Computed values

Q: What does r²SCAN with HSE06 band edges give for cadmium at the carbon position in CN4Si2 in Aea2, no. 41 (μ_Cd − μ_Cd(elemental) = -0.08 eV, μ_C − μ_C(elemental) = 0 eV) (remark: the host itself is unstable; the chemical potentials are unsure; not converged with the cell's size; an unsure finite-size correction; not checked against measurements)?
A: The formation energy E_f of the defect with charge +4 for a Fermi level at the top of the valence band is -0.09 eV and the formation energy E_f of the defect with charge +3 for a Fermi level at the top of the valence band is -0.13 eV.

Q: What does r²SCAN+rVV10 give for the ligand transfer F* + CCl4 → Cl* + CFCl3, which hands Cl to a top Zr atom (originally bonded to 5 F and 3 O) on surface-fluorinated monoclinic ZrO2(-111) (F coverage: 18.0 atoms/nm²) (1.33 nm² slab cell) (remark: not checked against measurements; the starting site has a lower form; the surface is metastable, as it has a lower form)?
A: The initial-state adsorption energy E_ads (negative values indicate binding) is -0.46 eV, the reaction energy to the adsorbed products, referenced to the separated reactants, excluding desorption is 0.44 eV and the E_rxn for the most stable form of the surface found, isolated reactants to isolated products is 0.14 eV.

Task: estimate the r²SCAN result for a Ga atom (bonded to 4 O and 1 H; to 4 O without the defect; 2.00 Å from the defect) at interstitial H (charge -1; as H on metal; nearest metals Ga at 1.7 Å, Ga at 2.0 Å, In at 3.1 Å, In at 3.1 Å and In at 3.3 Å) in amorphous In-Ga oxide (In:Ga = 1:1) (remark: such values missed their lab check; a learned potential made the glass; usually not the lowest form at this charge).
Answer: ⁷¹Ga QCC (C_Q) 20.9 MHz and asymmetry η_Q of the quadrupole coupling tensor 0.54

Q: What does HSE06 give for a near-interfacial V_Ge center in an Al2O3-on-Ge(001) stack (0.6 Å into the Ge from interface 1, the upper (001) face of Ge against Al2O3, at a site bonded to 2 Ge + 2 O) (remark: one site in one model; includes a wider rearrangement of the stack; the carrier is trapped on other atoms nearby; its rebonding leaves an atom further out short of a bond; not converged with the cell's size; this method missed its lab check; includes rebonding)?
A: The charge transition level above the Ge VBM for -1 → -2, at the fixed geometry of the initial charge state is 0.50 eV, the relaxation energy after the vertical transition from charge -1 to -2 is 0.17 eV and the mass-weighted structural difference between the equilibrium geometries in charge states -1 and -2 is 26.7 amu^½ Å.

Task: estimate the r²SCAN on HSE06 geometries result for silicon at the hafnium position neighboring lanthanum at the zirconium position in HfO4Zr in Pc, no. 7 (polar orthorhombic phase, Hf and Zr in alternate (001) planes, charge 0, spin 1/2, about C1 symmetry, nucleus: Hf with 7 O at 2.09 to 2.32 Å, 3.44 Å from the atom with the most spin) (remark: a lower, rearranged state exists; the isotropic part lacks core polarization).
Answer: ¹⁷⁷Hf Fermi contact hyperfine interaction -12.6 MHz and ¹⁷⁷Hf dipolar HFC A_dip (A∥ = A_iso + 2A_dip) 0.35 MHz

Q: What does rev-vdW-DF2 give for SiH3N(CH3)2* → N(CH3)2* + SiH3* on the (100) face of CoSi, Co/Si-terminated, with 1.3 iPr-amd nm⁻² preadsorbed (1.56 nm² cell, iPr-amd: N,N'-diisopropylacetamidinate) (remark: this method missed its lab check on clean surfaces' barriers; it may split as it lands; the program warned about an electronic state; only an estimate, as no saddle converged)?
A: The barrier height from the adsorbed reactant to the transition state is 1.13 eV.

Task: estimate the HISS result for an N vacancy near the interface of SiO2 on Si3N4 (model 2) (2.2 Å into the amorphous Si3N4 from interface 2, at a site bonded to 3 Si) (remark: one site in one model; not converged with the cell's size; the same calculation in HSE06 missed its lab check).
Answer: (+3/+1) charge transition level above the a-Si3N4 VBM 1.85 eV

Q: What does PBEsol molecular dynamics give for one impact of a neutral 25 eV Ar atom on (101) face of low-cristobalite SiO2 carrying 4.9 F atoms per nm² (polar angle 0°, aim 0.1 Å from highest Si, trajectory clearing F at 1.3 Å above the top by 0.72 Å and Si at 0.1 Å below the top by 0.10 Å, T_slab = 0 K) (remark: not checked against measurements; one trajectory, not a mean)?
A: The maximum depth d_max of Ar below the topmost host atom (negative above it) is -1.27 Å and the maximum kinetic energy of any recoiling slab atom is 12.33 eV.